Calculated properties

a 5-atom Mo cluster on bare GaN(10-10), lowest form found, unreacted with the surface
functional: PBEsol
remark: the same calculation in r2SCAN+rVV10 missed its lab check
binding energy per atom relative to isolated adatoms (positive = bound): 1.66 eV
formation energy per atom with respect to bulk metal: 2.12 eV
Eb/n relative to isolated gas-phase atoms (positive = bound): 5.00 eV

Ag6 cluster on freestanding monolayer MoS2 with one in 16 top S atoms missing, lowest-energy isomer identified, without surface reaction
functional: HSE06+D3(BJ)//r²SCAN+rVV10
remark: the same calculation in r2SCAN+rVV10 missed its lab check; each separated part has a vacancy of its own
binding energy per atom relative to isolated adatoms (positive = bound): -0.74 eV
splitting energy into 4-atom + 2-atom adsorbed clusters: -0.05 eV

cluster of 4 Ta atoms on Al(111), lowest-energy isomer identified, without surface reaction
functional: RPBE
remark: the same calculation in r2SCAN+rVV10 missed its lab check; rests on an intact structure that is metastable against reacting with the surface
binding energy per atom relative to isolated adatoms (positive = bound): 1.68 eV
energy cost of splitting off one atom as an isolated adatom: 1.81 eV
formation energy per atom with respect to bulk metal: 1.78 eV
Eb/n relative to isolated gas-phase atoms (positive = bound): 5.69 eV

Cu_2 cluster on α-cristobalite SiO2(101) with 4.9 Si-CH3 groups per nm², lowest-energy isomer identified, without surface reaction
functional: r²SCAN+rVV10
remark: this method missed its lab check
binding energy per atom relative to isolated adatoms (positive = bound): 1.15 eV
energy cost of splitting off one atom as an isolated adatom: 2.31 eV
formation energy per atom with respect to bulk metal: 2.50 eV
Eb/n relative to isolated gas-phase atoms (positive = bound): 1.64 eV

Cu_5 supported on Si(100)(2×1)-Cl, two Cl per dimer (one on each dimer atom), lowest-energy isomer identified, without surface reaction
functional: r²SCAN+rVV10
remark: this method missed its lab check; an atom lies within the surface; rests on an intact structure that is metastable against reacting with the surface
binding energy per atom relative to isolated adatoms (positive = bound): 0.66 eV
energy cost of splitting off one atom as an isolated adatom: 0.92 eV
formation energy per atom with respect to bulk metal: 1.26 eV
Eb/n relative to isolated gas-phase atoms (positive = bound): 2.88 eV
splitting energy into 3-atom + 2-atom adsorbed clusters: 1.05 eV

cluster of 2 Cu atoms on Ta(110), lowest-energy isomer identified, without surface reaction
functional: PBEsol
remark: the same calculation in r2SCAN+rVV10 missed its lab check
binding energy per atom relative to isolated adatoms (positive = bound): 0.07 eV
energy cost of splitting off one atom as an isolated adatom: 0.13 eV
formation energy per atom with respect to bulk metal: 0.02 eV
Eb/n relative to isolated gas-phase atoms (positive = bound): 4.06 eV

adsorbed tantalum cluster of 6 atoms on clean TiN(100), lowest-energy isomer identified, without surface reaction
functional: r²SCAN+rVV10
remark: this method missed its lab check; a larger cell may hold a lower, longer shape; the program warned about an electronic state
binding energy per atom relative to isolated adatoms (positive = bound): 2.37 eV
energy cost of splitting off one atom as an isolated adatom: 3.35 eV
formation energy per atom with respect to bulk metal: 1.76 eV
Eb/n relative to isolated gas-phase atoms (positive = bound): 6.55 eV
splitting energy into 4-atom + 2-atom adsorbed clusters: 2.96 eV
splitting energy into 3-atom + 3-atom adsorbed clusters: 4.67 eV

supported cluster of 2 platinum atoms on bare β-Mo2N(001), lowest-energy isomer identified, without surface reaction
functional: RPBE
remark: the same calculation in r2SCAN+rVV10 missed its lab check; rests on an intact structure that is metastable against reacting with the surface; the flat form may be barely stable, or a saddle
binding energy per atom relative to isolated adatoms (positive = bound): -0.78 eV
energy cost of splitting off one atom as an isolated adatom: -1.56 eV
formation energy per atom with respect to bulk metal: 0.48 eV
Eb/n relative to isolated gas-phase atoms (positive = bound): 4.35 eV

cluster of 2 Zn atoms on Ru(0001), lowest-energy isomer identified, without surface reaction
functional: r²SCAN+rVV10
remark: this method missed its lab check; the program warned about an electronic state
binding energy per atom relative to isolated adatoms (positive = bound): 0.01 eV
energy cost of splitting off one atom as an isolated adatom: 0.02 eV
formation energy per atom with respect to bulk metal: -0.39 eV
Eb/n relative to isolated gas-phase atoms (positive = bound): 2.08 eV

a 6-atom Rh cluster on θ-TaN(0001), with a full layer of NH in the places of the next N, lowest form found, unreacted with the surface
functional: r²SCAN+rVV10
remark: this method missed its lab check; a lower flat form between the capping groups may have been missed; rests on an intact structure that is metastable against reacting with the surface; the program warned about an electronic state; the slab's magnetism may be an artefact; a cluster changed between flat and heaped in this method; an idealized termination; the flat form isn't level
binding energy per atom relative to isolated adatoms (positive = bound): 1.55 eV
energy cost of splitting off one atom as an isolated adatom: 2.21 eV
formation energy per atom with respect to bulk metal: 2.42 eV
Eb/n relative to isolated gas-phase atoms (positive = bound): 3.36 eV
splitting energy into 4-atom + 2-atom adsorbed clusters: 3.88 eV
splitting energy into 3-atom + 3-atom adsorbed clusters: 4.21 eV

adsorbed antimony cluster of 4 atoms on clean α-Al2O3(0001), lowest-energy isomer identified, without surface reaction
functional: PBEsol
remark: the same calculation in r2SCAN+rVV10 missed its lab check
binding energy per atom relative to isolated adatoms (positive = bound): 1.62 eV
energy cost of splitting off one atom as an isolated adatom: 2.25 eV
Eb/n relative to isolated gas-phase atoms (positive = bound): 2.79 eV
splitting energy into 2-atom + 2-atom adsorbed clusters: 1.76 eV

Sn_5 cluster adsorbed on bare tetragonal W2N(001) adopting the β-Mo2N structure, lowest-energy isomer identified, without surface reaction
functional: PBEsol
remark: the same calculation in r2SCAN+rVV10 missed its lab check; the surface is metastable, as it has a lower form; the flat form isn't level
binding energy per atom relative to isolated adatoms (positive = bound): -0.26 eV
energy cost of splitting off one atom as an isolated adatom: -0.18 eV
splitting energy into 3-atom + 2-atom adsorbed clusters: 0.71 eV

cluster of 4 Au atoms on Ti(0001), lowest-energy isomer identified, without surface reaction
functional: r²SCAN+rVV10
remark: this method missed its lab check; the slab's magnetism may be an artefact
binding energy per atom relative to isolated adatoms (positive = bound): 0.11 eV
energy cost of splitting off one atom as an isolated adatom: 0.16 eV
formation energy per atom with respect to bulk metal: -0.72 eV
Eb/n relative to isolated gas-phase atoms (positive = bound): 4.53 eV
splitting energy into 2-atom + 2-atom adsorbed clusters: 0.19 eV

5-atom Cu cluster on bare bixbyite In2O3(111), lowest-energy isomer identified, without surface reaction
functional: PBEsol
remark: the same calculation in r2SCAN+rVV10 missed its lab check
binding energy per atom relative to isolated adatoms (positive = bound): 0.00 eV
energy cost of splitting off one atom as an isolated adatom: -0.16 eV
formation energy per atom with respect to bulk metal: 1.05 eV
Eb/n relative to isolated gas-phase atoms (positive = bound): 3.03 eV

cluster of 6 Mo atoms on Ir(111), lowest-energy isomer identified, without surface reaction
functional: RPBE
remark: the same calculation in r2SCAN+rVV10 missed its lab check
binding energy per atom relative to isolated adatoms (positive = bound): 0.28 eV
energy cost of splitting off one atom as an isolated adatom: 0.18 eV
formation energy per atom with respect to bulk metal: 0.78 eV
Eb/n relative to isolated gas-phase atoms (positive = bound): 4.87 eV
splitting energy into 3-atom + 3-atom adsorbed clusters: -0.05 eV

adsorbed iridium cluster of 5 atoms on clean AlN(10-10), lowest-energy isomer identified, without surface reaction
functional: r²SCAN+rVV10
remark: this method missed its lab check; a larger cell may hold a lower, longer shape
binding energy per atom relative to isolated adatoms (positive = bound): 1.63 eV
energy cost of splitting off one atom as an isolated adatom: 2.00 eV
formation energy per atom with respect to bulk metal: 2.11 eV
Eb/n relative to isolated gas-phase atoms (positive = bound): 5.47 eV
splitting energy into 3-atom + 2-atom adsorbed clusters: 1.84 eV

a 6-atom Cu cluster on bare monoclinic HfO2(-111), lowest form found, unreacted with the surface
functional: HSE06+D3(BJ)//r²SCAN+rVV10
remark: the same calculation in r2SCAN+rVV10 missed its lab check
binding energy per atom relative to isolated adatoms (positive = bound): 1.16 eV
Eb/n relative to isolated gas-phase atoms (positive = bound): 2.45 eV
splitting energy into 4-atom + 2-atom adsorbed clusters: 1.42 eV

2-atom aluminum nucleus on the surface of monolayer WSe2, lowest-energy isomer identified, without surface reaction
functional: rev-vdW-DF2
remark: the same calculation in r2SCAN+rVV10 missed its lab check
binding energy per atom relative to isolated adatoms (positive = bound): 0.30 eV
energy cost of splitting off one atom as an isolated adatom: 0.59 eV
formation energy per atom with respect to bulk metal: 1.98 eV
Eb/n relative to isolated gas-phase atoms (positive = bound): 1.37 eV

a 4-atom Al cluster on bare WC(0001), ending in W, lowest form found, unreacted with the surface
functional: PBEsol
remark: the same calculation in r2SCAN+rVV10 missed its lab check; a larger cell may hold a lower, longer shape
binding energy per atom relative to isolated adatoms (positive = bound): 0.90 eV
energy cost of splitting off one atom as an isolated adatom: 0.99 eV
formation energy per atom with respect to bulk metal: -0.52 eV
Eb/n relative to isolated gas-phase atoms (positive = bound): 4.33 eV
splitting energy into 2-atom + 2-atom adsorbed clusters: 1.70 eV

a 2-atom Au cluster on monolayer 1T-HfS2, lowest form found, unreacted with the surface
functional: rev-vdW-DF2
remark: the same calculation in r2SCAN+rVV10 missed its lab check; rests on an intact structure that is metastable against reacting with the surface
binding energy per atom relative to isolated adatoms (positive = bound): 0.68 eV
energy cost of splitting off one atom as an isolated adatom: 1.35 eV

Ru_3 supported on Ge(100)(2×1)-H, two H per dimer (one on each dimer atom), energetically lowest form found, including reactive binding to the surface
functional: r²SCAN+rVV10
remark: this method missed its lab check; it reacts with the surface, and a lower structure may well be missing
binding energy per atom relative to isolated adatoms (positive = bound): 0.79 eV
formation energy per atom with respect to bulk metal: 1.78 eV
Eb/n relative to isolated gas-phase atoms (positive = bound): 4.89 eV

adsorbed copper cluster of 6 atoms on clean GaAs(110), lowest-energy isomer identified, without surface reaction
functional: r²SCAN+rVV10
remark: this method missed its lab check; an atom lies within the surface; a larger cell may hold a lower, longer shape; rests on an intact structure that is metastable against reacting with the surface
binding energy per atom relative to isolated adatoms (positive = bound): 0.70 eV
formation energy per atom with respect to bulk metal: 0.96 eV
Eb/n relative to isolated gas-phase atoms (positive = bound): 3.17 eV
splitting energy into 4-atom + 2-atom adsorbed clusters: 0.35 eV
splitting energy into 3-atom + 3-atom adsorbed clusters: 1.21 eV

cluster of 4 Ru atoms on Cu(100), lowest-energy isomer identified, without surface reaction
functional: r²SCAN+rVV10
remark: this method missed its lab check
binding energy per atom relative to isolated adatoms (positive = bound): 1.25 eV
energy cost of splitting off one atom as an isolated adatom: 2.47 eV
formation energy per atom with respect to bulk metal: 1.57 eV
Eb/n relative to isolated gas-phase atoms (positive = bound): 5.10 eV
splitting energy into 2-atom + 2-atom adsorbed clusters: 2.35 eV

2-atom rhodium nucleus on the surface of monolayer MoTe2, lowest-energy isomer identified, without surface reaction
functional: r²SCAN+rVV10
remark: this method missed its lab check; an atom lies within the surface; a much lower form may have been missed
binding energy per atom relative to isolated adatoms (positive = bound): 0.73 eV
energy cost of splitting off one atom as an isolated adatom: 1.47 eV
formation energy per atom with respect to bulk metal: 1.99 eV
Eb/n relative to isolated gas-phase atoms (positive = bound): 3.80 eV